Task: estimate the HISS result for the (110) face of monoclinic YHOSe (P2₁/m) (t_film = 12.5 Å).
Answer: calculated energy band gap 2.97 eV

Q: What does HSE12s give for the (001) surface of Ta5NbMo6 (Immm) (13.5 Å film)?
A: The calculated energy band gap is 0.00 eV.

Task: estimate the DFT (PBEsol) result for tetragonal AuAg₈ (I4/mmm).
Answer: calculated energy band gap 0.00 eV

Task: estimate the r2SCAN meta-GGA result for trigonal Ca₂IrZn₆ (P-3m1).
Answer: calculated energy band gap 0.00 eV

Task: estimate the HSE06 hybrid DFT result for monoclinic ZrTa₂MoC₃ (Cm).
Answer: calculated energy band gap 0.00 eV

Task: estimate the HISS result for the (010) face of monoclinic K₂Li₂ThS₄ (C2/m) (t_film = 8.2 Å).
Answer: calculated energy band gap 2.75 eV

Task: estimate the TM result for monoclinic CaAgAuGeS₂Se₂ (C2).
Answer: calculated energy band gap 0.98 eV

Q: What does BEEF-vdW give for the (0001) face of rhombohedral TiZn₆ (R-3m) (t_film = 20.7 Å)?
A: The calculated energy band gap is 0.00 eV.

Task: estimate the HSE06 hybrid DFT result for the (001) surface of Zr3NbN3 (Cmcm) (9.2 Å film).
Answer: calculated energy band gap 0.00 eV

Q: What does HSE12 give for the (001) surface of Sn2HgBi2 (P-1) (11.5 Å film)?
A: The calculated energy band gap is 0.00 eV.

Q: What does PBEsol+D3(BJ) give for InGa5TeSe2S3 (Cm)?
A: The calculated energy band gap is 0.99 eV.

Q: What does HSE06+D3 give for rhombohedral Al₂SnI₆ (R3)?
A: The calculated energy band gap is 2.79 eV.

Q: What does HSE06 hybrid DFT give for the (101) face of tetragonal Hf₃Mn₂Pd (P4/mmm) (t_film = 9.0 Å)?
A: The calculated energy band gap is 0.00 eV.

Task: estimate the HSE06 hybrid DFT result for the (100) surface of TaNb8 (I4/mmm) (14.7 Å film).
Answer: calculated energy band gap 0.00 eV

Task: estimate the HSE06 hybrid DFT result for the (110) face of tetragonal Zr₃Fe₂Ir (P4/mmm) (t_film = 6.8 Å).
Answer: calculated energy band gap 0.00 eV

Task: estimate the r²SCAN+SOC result for the (110) face of tetragonal TiW₄ (I4/m) (t_film = 10.0 Å).
Answer: calculated energy band gap 0.00 eV

Task: estimate the HISS result for the (110) face of cubic TaCo₂Al (Fm-3m) (t_film = 6.2 Å).
Answer: calculated energy band gap 0.00 eV

Task: estimate the r²SCAN+rVV10 result for the (110) face of tetragonal NiAl₅ (P4/mmm) (t_film = 9.9 Å).
Answer: calculated energy band gap 0.00 eV

Q: What does HSEsol give for rhombohedral TaBSe (R-3m)?
A: The calculated energy band gap is 0.00 eV.

Task: estimate the DFT (PBEsol) result for Sc4CBiPb (Cmcm) (remark: doubtful: it relaxed to a cell whose proportions differ from the given one's by over 8%).
Answer: calculated energy band gap 0.00 eV

Task: estimate the SCAN+rVV10 result for calcite lutetium borate (R-3c).
Answer: calculated energy band gap 5.67 eV

Q: What does r2SCAN meta-GGA give for the (100) face of tetragonal Al₃B₂As₅ (I-4m2) (t_film = 7.4 Å)?
A: The calculated energy band gap is 0.50 eV.

Task: estimate the r2SCAN meta-GGA result for a (010)-oriented film of Ta₃Mo₂Rh (approximately 13 Å thick, {110} in cubic notation, with chromium replacing the outermost molybdenum).
Answer: calculated energy band gap 0.00 eV

Task: estimate the HSE06 hybrid DFT result for Ta4Mo (R-3m).
Answer: calculated energy band gap 0.00 eV